DFT results

HSE06 predicts that NaTbO2 (space group I41/amd) (remark: 4f levels left out) has a theoretical band gap of 5.65 eV.
HSE06 predicts that orthorhombic Zn$_{2}$BeO$_{3}$ (space group #44) has a theoretical band gap of 3.60 eV.
r2SCAN predicts that hexagonal Hf$_{5}$CSb$_{3}$ (space group #193) has a theoretical band gap of 0.00 eV.
HSE06 gives CuMnInSe3 (space group Cm) a theoretical band gap of 1.32 eV.
HSE06 gives tetragonal Ag$_{2}$HgSiTe$_{4}$ (space group #82) a theoretical band gap of 1.17 eV.
DD-RSH-CAM with spin-orbit coupling gives Ca2ZnP2 (space group Cmc21) a theoretical band gap of 1.86 eV.
HSE06 predicts that monoclinic Ba$_{3}$Mg$_{2}$Bi$_{4}$ (space group #12) has a theoretical band gap of 0.00 eV.
HSE06 predicts that monoclinic Cu$_{2}$Al$_{2}$Te$_{3}$Se (space group #5) has a theoretical band gap of 2.05 eV.
HSE06 gives tetragonal AgCuHgSiSe$_{4}$ (space group #82) a theoretical band gap of 0.85 eV.
HSE06 gives orthorhombic NaPb$_{3}$Cl$_{7}$ (space group #63) a theoretical band gap of 4.33 eV.
HSE06 gives monoclinic Mn$_{3}$(PO$_{4}$)$_{2}$ (space group #14) a theoretical band gap of 4.63 eV.
r2SCAN gives hexagonal Sr$_{3}$WN$_{3}$ (space group #176) a theoretical band gap of 0.00 eV.
r2SCAN+rVV10 gives monoclinic Hg$_{2}$Cd$_{3}$SeS$_{4}$ (space group #8) a theoretical band gap of 0.57 eV.
DD-r2SCANH with spin-orbit coupling gives Ba3Ir(CN)3 (space group P63/m) a theoretical band gap of 1.51 eV.
HSE06 predicts that rhombohedral Mg$_{7}$TeBr$_{12}$ (space group #148) has a theoretical band gap of 4.51 eV.
r2SCAN predicts that rhombohedral Fe$_{3}$SnSi (space group #166) has a theoretical band gap of 0.00 eV.